{"formula": "O vacancy with added 2 H near the interface of SiO2 on Si(001) (model 2)", "case": "within non-crystalline SiO₂, 0.2 Å from interface no. 1", "xc": "r²SCAN", "remark": "one site in one model; not checked against measurements", "binding energy (positive if bound) relative to 2 separate atoms of interstitial H 5.3 Å into the amorphous SiO2 (Fermi level at the VBM of Si) [eV]": 3.45, "binding energy (positive if bound) relative to 2 separate atoms of interstitial H 5.3 Å into the amorphous SiO2 (Fermi level at mid-gap of Si) [eV]": 4.21, "binding energy (positive if bound) relative to 2 separate atoms of interstitial H 5.3 Å into the amorphous SiO2 (Fermi level at the CBM of Si) [eV]": 4.20}